Simulation summary

a mean-field microkinetic model on r2SCAN+rVV10//rev-vdW-DF2 (worse than guessing on published processes) gives the Ir(MeCp)(cod)/purge/N2H4/purge thermal ALD cycle for Ir growth on Ir(111) (doses: 10 Pa for 2 s then 100 Pa for 10 s, with 5 s purges, cod: 1,5-cyclooctadiene) (remark: this model missed its lab check; the model has no sink for the precursor's carbon, so any that stays limits growth; no growth of Ir; that may be false, as this functional puts deposition too far uphill; not yet steady) a net Ir loading per cycle at T = 300 °C of 0.00 atoms/nm².
r2SCAN meta-GGA predicts that an O atom (bonded to 1 In and 2 Ga at 1.80 to 2.25 Å) in amorphous InGaZnO4 of low density (5.53 g/cm³) (defect-free, quenched sample 1) (remark: such values missed their lab check; a learned potential made the glass) has a ¹⁷O NMR quadrupolar coupling parameter C_Q of 4.78 MHz and an electric field gradient asymmetry parameter of 0.85.
r2SCAN ΔSCF on r2SCAN+rVV10 geometries gives a C atom (bonded to 3 H and C; one of 2 alike) of intact adsorbed tricarbonyl(2,3-dimethylbutadiene)ruthenium on clean RuAl(110) surface (surface concentration Γ = 1.00 nm⁻²) (remark: its lab check passed, but had no case like this; at best metastable, as a reacted form is lower; the hole is probably overscreened in this small cell; a charge-transfer final state, so the main line may lie higher) a binding energy of the C 1s photoemission line (zero at the Fermi level, calibrated using one measured line) of 284.79 eV.
r2SCAN+rVV10 gives (1-ethyl-1,4-cyclohexadiene)(ethylbenzene)ruthenium adsorbed on amorphous Si3N4 with 4.3 NH2 and 4.3 NH per nm² (1.16 nm² cell) (remark: crowded by its periodic images; one patch of a glass that a learned potential made; the slab has a lower form) a change in the surface-normal dipole moment per cell on adsorption, positive if its positive end is on the vacuum side of -0.14 e Å, a ZPE correction to the adsorption energy of 0.02 eV and an entropy change on adsorption (harmonic approximation, 250 °C, 1 bar) of -196 J/(mol K).
LDA on r2SCAN+rVV10 geometries gives a shorted capacitor of tetragonal (P4mm) BaTiO3 (001) between Ir-ended IrAl(001) electrodes (16 cation planes thick, ending in TiO2 below and BaO above, CsCl-type IrAl strained to fit the film, abrupt single-domain model, polarized away from the top interface) (remark: not checked against measurements; the electrode is strained by up to 6.2%; carriers spilled into the film in r2SCAN+rVV10, so barriers and fields reflect a pinned band edge, not the interface) an electric field in the film perpendicular to the interfaces (positive in the polarisation direction) of 0.3 MV/cm.
r2SCAN + Boltzmann transport with a constant relaxation time gives PdBaAs2 [Cmcm] (at the r2SCAN equilibrium geometry, lattice constants ordered c < a < b) (remark: this method missed its lab check on Hall coefficients for a constant mean free path; may not be converged; so anisotropic that a polycrystal's value can lie far from the mean) an ordinary Hall coefficient R0 at 295 K in a weak field parallel to a (negative for electron-like carriers) of -4.93 ×10⁻¹⁰ m³/C, an ordinary RH (B ∥ b, B → 0, 295 K) of 1.11 ×10⁻¹⁰ m³/C, a weak-field ordinary Hall constant at 295 K for a c-axis field (positive if hole-like) of 7.98 ×10⁻¹⁰ m³/C and an ordinary Hall coefficient R0 in the weak-field limit at 295 K, averaged over directions (negative for electron-like carriers) of 1.39 ×10⁻¹⁰ m³/C.
DFT (PBEsol) predicts that a 6-atom cobalt nucleus on the clean monoclinic HfO2(-111) surface (putative global minimum, unreacted with the surface) (remark: the same calculation in r2SCAN+rVV10 missed its lab check; a cluster changed between flat and heaped in this method; the flat form isn't level) has a formation energy per atom relative to the bulk metal of 1.85 eV, an average energy per atom needed to remove all atoms of the cluster from the surface to vacuum as free atoms of 3.97 eV, a reaction energy for dissociation into adsorbed fragments of 4 and 2 atoms of 2.53 eV and a reaction energy for dissociation into adsorbed fragments of 3 and 3 atoms of 2.62 eV.
LC-ωPBE-D3(BJ)/SMD//B3LYP-D4 predicts that the aqueous cleavage of the Si-O bond of Si(OH)3-OAl(OH)3⁻ (a cluster model of a silicate of Al) by H3PO4 (associative pathway, 3 additional explicit waters, etchant concentration 1 mol/L) (remark: this method missed its lab check; the change with temperature is unreliable; the metal has fewer neighbors than in many solids, so may react far more easily than its film; the metal may hold too few waters; forms with a further bridge, which can be much lower, were left out) has a log10(k_Eyring/s⁻¹) per bond at 80 °C with 1 mol/L etchant of 1.8 and a log10(k_Eyring/s⁻¹) per bond at 160 °C with 1 mol/L etchant of 2.1.
HSE06 on r2SCAN geometries predicts that an O atom (bonded to 2 Ga and 1 Zn; 3.95 Å from the defect) at interstitial H (charge +1; as a hydroxyl; nearest metals Zn at 2.2 Å, Zn at 2.4 Å, Zn at 2.5 Å, Ga at 2.7 Å and Zn at 2.9 Å) in amorphous Ga-Zn mixed oxide with a molar Ga-to-Zn ratio of 2:1 (remark: such values missed their lab check; a learned potential made the glass) has a ¹⁷O NMR quadrupolar coupling parameter C_Q of 5.80 MHz.
HSE06 (partly with r2SCAN force constants) + T-matrix and Boltzmann transport predicts that Er on Ga's site in wurtzite GaN [P63mc] (neutral, 1e20 defects/cm³) (remark: the same calculation in r2SCAN missed its lab check; from a small supercell, whose images affect the defect strongly) has a ⟨τph-def⁻¹⟩ at 1 THz (IFC perturbation only) of 0.14 ns⁻¹, a ⟨τph-def⁻¹⟩ at 1.5 THz (IFC perturbation only) of 0.79 ns⁻¹, a ⟨τph-def⁻¹⟩ at 2 THz (IFC perturbation only) of 2.9 ns⁻¹, a ⟨τph-def⁻¹⟩ at 3 THz (IFC perturbation only) of 30 ns⁻¹, a ⟨τph-def⁻¹⟩ at 4 THz (IFC perturbation only) of 82 ns⁻¹ and a ⟨τph-def⁻¹⟩ at 6 THz (IFC perturbation only) of 20 ns⁻¹.
PBE0-D3(BJ)//ωB97X-D3(BJ) predicts that dissociative electron attachment to gas-phase GeClBr2 yielding Br⁻ and GeClBr (remark: not checked against measurements) has a thermochemical onset at 0 K of -1.70 eV.
HSE06 on r2SCAN geometries predicts that a Ga atom (neighbours O at 1.81, 1.86 and 1.87 Å; H at 1.62 Å; nearest metal Ga at 2.95 Å; 1.62 Å from the defect) at an O vacancy holding two H (charge +1; as two H on metals; the missing O was bonded to 3 Ga and 1 Zn; nearest metals Ga at 1.8 Å, Ga at 2.0 Å, Ga at 2.4 Å, Zn at 2.5 Å and Ga at 3.5 Å) in amorphous indium gallium zinc oxide with an atomic ratio of In:Ga:Zn = 1:4:1 (remark: a learned potential made the glass; the structure isn't a minimum in HSE06; this method's Ga and In couplings were 30 to 70% too small in two measured radicals; the isotropic part lacks core polarization; this form is never the stable one in HSE06) has a ⁶⁹Ga Fermi-contact hyperfine constant of 23.9 MHz, a smallest-magnitude principal component of the ⁶⁹Ga HFC tensor of 21.4 MHz, an intermediate-magnitude principal value of the ⁶⁹Ga hyperfine tensor of 22.1 MHz and a ⁶⁹Ga HFC tensor principal value of greatest magnitude of 28.1 MHz.
r2SCAN+rVV10//rev-vdW-DF2 predicts that CH2OH(a) → CHOH(a) + H(a) on the Si-terminated (111) face of TiSi2, Strukturbericht C54 (remark: not checked against measurements) has a reaction energy with each species adsorbed separately of 0.49 eV.
HISS gives V_O defect in amorphous In-Ga-Zn oxide, In/Ga/Zn = 2/1/3 (162-atom supercell, sample 4, EF at the CBM, referenced to ½O2) (remark: a learned potential made the glass; not checked against measurements; corrected for the glass's own relaxation) a formation energy at the most stable site in charge state +2 of 2.05 eV.
ωB97X-D3(BJ) predicts that gaseous Bi(SiH3) (name: (silyl)bismuth) has a Hirshfeld charge q(Bi) of 0.07 e, a net Hirshfeld charge of the SiH3 fragment of -0.07 e, a Hirshfeld spin population on the Bi atom of 1.85 and a Hirshfeld-partitioned spin population of the silyl substituent of 0.15.
rev-vdW-DF2//r2SCAN+rVV10 gives the removal of one surface atom as H2O(g) on amorphous SiO2 with free OH (rearranged, 4.1 HF adsorbed per nm²) (surface unit cell of 1.45 nm²) (remark: not checked against measurements; a rebuilt layer, which a real surface needn't reach; an upper bound; one patch of a glass that a learned potential made) a removal energy of the most easily removed site found, with surface species providing any ligands of 0.79 eV.
r2SCAN+rVV10 on rescaled rev-vdW-DF2 geometries gives stepped Mo(321) with one Mo atom at a depth of 4.0 Å replaced by In (remark: the same calculation in rev-vdW-DF2 missed its lab check on pure metals) an E_form(In_Mo) with respect to InH3(g) − 3/2 H2(g) and solid Mo of -1.16 eV.
PBE0-D3(BJ)/SMD//B3LYP-D4 gives aqueous-phase HF2⁻ attack cleaving the Ge–N linkage of the Ge(OH)3-NH2 cluster representing an oxidized germanium nitride surface (associative pathway, 3 additional explicit waters, etchant concentration 1 mol/L) (remark: this method missed its lab check; the change with temperature is unreliable) a log10(k_Eyring/s⁻¹) per bond at 80 °C with 1 mol/L etchant of 7.3.
scalar-relativistic MP2 predicts that an isolated neutral Cd–Au atom pair (pair energy minus the sum of the isolated-atom energies, lowest state found) (remark: not checked against measurements) has an energy relative to the separated atoms at R = 0.9 Å of 486.7 eV, an energy relative to the separated atoms at R = 1 Å of 310.6 eV, an energy relative to the separated atoms at R = 1.1 Å of 201.1 eV, an energy relative to the separated atoms at R = 1.2 Å of 131.6 eV, an energy relative to the separated atoms at R = 1.3 Å of 86.38 eV and an energy relative to the separated atoms at R = 1.4 Å of 56.32 eV.
CCSD(T)//ωB97X-D3(BJ) predicts that the abstraction reaction HfI4 + CH3 → HfI3 + CH3I in the gas phase (remark: the same calculation in ωB97M-V missed its lab check on transition metals' reaction enthalpies; strong spin-orbit coupling is left out) has a ΔH_rxn at 298 K of 121.9 kJ mol⁻¹.
HISS predicts that a-InGaZnO (In:Ga:Zn = 2:1:1) with one O atom replaced by N (O position with an original first shell of Ga at 1.79 Å, Zn at 1.93 Å and In at 2.08 Å, EC − EF = 0, w.r.t. ½N2 and ½O2) (remark: a learned potential made the glass; not checked against measurements, and a related check on crystals missed; one site in one model) has a defect formation energy, q = +1 of 5.89 eV and a defect formation energy, q = -1 of 4.57 eV.
non-spin-polarized r2SCAN+rVV10//rev-vdW-DF2 predicts that breakdown of CCHCHCC already adsorbed on ruthenium (0001) into CCHCHC* and adsorbed C (remark: the same calculation in rev-vdW-DF2 missed its lab check; these minima needn't be the lowest) has a forward activation energy from the local minimum immediately preceding the transition state of 0.871 eV and a reverse activation barrier from the local minimum immediately after the transition state of 1.574 eV.
CCSD(T)//ωB97X-D3(BJ) predicts that gaseous InHF (name: fluorohydridoindium) (remark: not checked against measurements) has an IE_v of 8.72 eV, an AIE of 7.70 eV, a vertical electron affinity of 1.67 eV, an AEA of 2.02 eV and a vertical detachment energy of the anion of 2.25 eV.
transition-state theory on HSE06-D3(BJ)//r2SCAN+rVV10 gives the reaction O-H* + HfCl4 → O-HfCl3* + HCl at a full inhibitor layer of pyridine (bound by pyridine + H* → C5H6N*; 1.4 per nm²) on a-TiO2 with an OH site density of 4.1 sites/nm² (1.46 nm² surface unit cell, gas-phase pressure of 10 Pa) (remark: not checked against measurements; from a constrained structure, not a true saddle; includes a rearrangement of the surface; one patch of a glass that a learned potential made; the reference layer relaxed to a lower form; with estimated vibrations) a log10 of the site-normalised net rate (s⁻¹) at 150 °C, parallel reactions not considered of 2.9, a log10 of the site-normalised net rate (s⁻¹) at 250 °C, parallel reactions not considered of 4.1 and a log10 of the site-normalised net rate (s⁻¹) at 350 °C, parallel reactions not considered of 4.1.
r2SCAN+rVV10 predicts that tetragonal PbTiO3 with Na replacing Pb at the 180° domain wall on (100) (coherently strained on SrTiO3, defect in the -1 charge state at (0, 0, 0) of the non-polar reference cell, areal defect density on the wall 1/65 Å⁻²) (remark: not checked against measurements; uncorrected for its images' field, which can attract the wall) has a defect–wall interaction energy, with attraction counted as positive of 0.106 eV and a magnitude of the defect energy difference between the two domains of 0.000 eV.
RPBE//r2SCAN+rVV10 predicts that the reaction PH3(g) → PH2* + H* (dissociative adsorption; PH2 goes to the Si atom and H to the Ge atom) at the two atoms of one dimer (bare Ge and bare Si) on adsorbate-free Ge(001)-(2×1) (surface cell area 2.56 nm²) (remark: r2SCAN+rVV10 missed its lab check on barriers) has a forward reaction barrier from the adsorbed state of 0.80 eV, a TS energy vs. separated reactants of 0.20 eV and a reverse reaction barrier of 1.34 eV.
r2SCAN meta-GGA gives an O atom (bonded to 2 Ga and 1 Zn; to 3 Ga without the defect; 3.82 Å from the defect) at interstitial H (charge -1; as a hydroxyl; nearest metals Ga at 2.3 Å, Zn at 2.4 Å, Ga at 2.7 Å, Ga at 2.8 Å and Zn at 2.9 Å) in amorphous Ga-Zn oxide (Ga:Zn = 1:2) (remark: not checked against measurements; a learned potential made the glass; metals trap two of the electrons, and in HSE06 such forms are almost never as stable as charge +1; without the cell's charged background, about 0.2 eV higher per unit of positive charge; with the core hole its sign may differ) an initial-state ΔBE(O 1s) vs. the O mean in the defect-free film of -0.58 eV and an initial-state O 1s core-level binding energy shift relative to the same atom in the defect-free structure of -1.01 eV.
ωB97M-V//PBE0-D3(BJ) predicts that the gas-phase reaction GeMe2 → GeMe + Me (remark: a structure keeps a stray imaginary mode) has a DH_298 (bond dissociation enthalpy) of 266.8 kJ mol⁻¹, a Gibbs energy change on reaction at 298 K and 1 bar of 225 kJ mol⁻¹, a Gibbs energy change on reaction at 500 K and 1 bar of 195 kJ mol⁻¹ and a Gibbs energy change on reaction at 700 K and 1 bar of 165 kJ mol⁻¹.
r2SCAN+rVV10 gives the reaction SiHCl3(g) → SiHCl2* + Cl* (dissociative adsorption; the two halves go to the two atoms of one dimer) at whichever two nearby dimer atoms give the lowest path (bare Ge and bare Ge) on adsorbate-free Ge(001)-(2×1) (surface cell area 2.56 nm²) a difference in zero-point energy between the transition state and the adsorbed state of -0.02 eV, a zero-point energy correction to the transition-state energy relative to the separated reactants of -0.01 eV, a zero-point energy correction to the adsorption energy before reaction of 0.01 eV and a ΔZPE of reaction (separated reactants → product) of 0.01 eV.
r2SCAN + spin-orbit coupling predicts that Rh3Y2Ge [R-3m] (remark: not checked against measurements) has a G/A (ballistic) across (0001) of 0.750 ×10¹⁵ S/m², a G/A (ballistic) across (10-10) of 0.434 ×10¹⁵ S/m², a G/A (ballistic) across (11-20) of 0.419 ×10¹⁵ S/m², a G/A (ballistic) across (10-11) of 0.493 ×10¹⁵ S/m² and a ballistic conductance per area, mean over all planes of 0.552 ×10¹⁵ S/m².
B3LYP-D4/C-PCM with no outer waters gives [MoF5(OH)]²⁻(aq) (octahedral, S = 1) a maximum harmonic vibrational wavenumber of 3744 cm⁻¹.
r2SCAN on HSE06 geometries gives B substituting for C next to F substituting for C in 4H-silicon carbide [P6_3mc] (4H polytype, charge +1, spin 1/2, on the quasi-cubic site of C and the quasi-cubic site of C, about C1 symmetry, nucleus: F with 2 Si at 1.84 to 1.86 Å, part of the defect, 2.54 Å from the atom with the most spin) (remark: this charge is never the stable one) a Voronoi spin population of the atom of 0.113 electrons.